Simulation summary

rev-vdW-DF2//r2SCAN+rVV10 gives the reaction F* + HfCp(NMe2)3 → NMe2* + Hf(C5H5)F(NMe2)2 (HfCp(NMe2)3 = (cyclopentadienyl)tris(dimethylamido)hafnium) on F-covered TiN(111) with all sites of the next N plane occupied by F (0.93 nm² cell) (remark: r2SCAN+rVV10 missed its lab check on barriers; a lower path may exist; a structure isn't fully relaxed; crowded by its periodic images) an activation energy Ea referenced to the adsorbed state of 2.62 eV and a ΔETS (vs. separated reactants) of 2.04 eV.
transition-state theory on r2SCAN+rVV10 predicts that bis(ethylcyclopentadienyl)ruthenium adsorbed on a full inhibitor layer of butanoic acid (bound by nPrCOOH → C4H7O2* + ½ H2; 6.1 per nm²) on bare Cu(111) (1.48 nm² cell, gas at 10 Pa) (remark: not checked against measurements; with estimated vibrations) has a log10 of the equilibrium fractional coverage of the molecular (non-dissociated) precursor state at 250 °C, ignoring its reactions of -10.2.
ωB97M-V//r2SCAN+rVV10 predicts that the reaction O-[C3H9Si]* + HfCp(OMe)3 → O-Hf(C5H5)(OMe)2* + [C3H9Si]OMe (HfCp(OMe)3 = (cyclopentadienyl)trimethoxohafnium) at a full inhibitor layer of (dimethylamino)trimethylsilane (bound by SiMe3(NMe2) + H* → SiC3H9* + C2H7N; 2.5 per nm²) on amorphous HfO2 with 6.7 OH/nm² (1.19 nm² cell) (remark: not checked against measurements; one patch of a glass that a learned potential made) has a final-state energy with products adsorbed, relative to reactants at infinite separation of -0.29 eV.
r2SCAN+rVV10 gives the reaction HfCpCl3 → Hf(C5H5)Cl2* + Cl* (HfCpCl3 = trichloro(cyclopentadienyl)hafnium) at a full inhibitor layer of butanethiol (bound by BuSH → C4H9S* + ½ H2; 6.1 per nm²), less one molecule per cell, on bare tungsten(110) (1.48 nm² cell) (remark: not checked against measurements; from a constrained structure, not a true saddle; the inhibitors move aside, over an unknown barrier; the reference layer relaxed to a lower form; the top may be a constrained point on the way into the layer) a ΔETS (vs. separated reactants) of 1.32 eV.
transition-state theory on r2SCAN+rVV10 predicts that the reaction O-[C3H9Si]* + TiI4 → O-TiI3* + [C3H9Si]I at a full inhibitor layer of (dimethylamino)trimethylsilane (bound by SiMe3(NMe2) + H* → SiC3H9* + C2H7N; 2.8 per nm²) on amorphous SiO2 with 4.1 OH per nm² (1.45 nm² cell, gas at 10 Pa) (remark: not checked against measurements; one patch of a glass that a learned potential made; the slab has a lower form; with estimated vibrations) has a log10(A / s⁻¹) for the reaction from the adsorbed state at 400 °C of 11.7 and a log10 of the rate constant from the adsorbed state in s⁻¹ at 400 °C of -6.2.
transition-state theory on rev-vdW-DF2//r2SCAN+rVV10 predicts that bis(cyclopentadienyl)cobalt adsorbed on a full inhibitor layer of acetylacetone (enol) (bound by Hacac → C5H7O2* + ½ H2; 2.5 per nm²) on bare ruthenium(0001) (1.57 nm² cell, gas at 10 Pa) (remark: not checked against measurements; with estimated vibrations) has a log10 of the equilibrium fractional coverage of the molecular (non-dissociated) precursor state at 250 °C, ignoring its reactions of -4.7.